free-standing (-101) slab of monoclinic (P21/c) ZrO₂ with 8 cation layers, +3% equibiaxial strain, adsorbate-free
functional: r2SCAN+rVV10
remark: not checked against measurements
xx component of the bulk stress tensor at equal strain (x along the 5.39 Å in-plane cell vector, positive for tension): 11.36 GPa
normal stress in the film plane at 90° to the 5.39 Å cell edge for bulk material under identical strain (compression negative): 9.85 GPa
magnitude of the in-plane shear component of the bulk stress tensor at the same strain (x along the 5.39 Å cell vector): 0.02 GPa
diagonal component of the surface stress tensor along the 5.39 Å cell edge (tension positive): -4.63 N/m
surface stress component perpendicular to the 5.39 Å axis (positive in tension): 0.91 N/m
shear surface stress along the 5.39 Å cell edge (absolute value): 0.02 N/m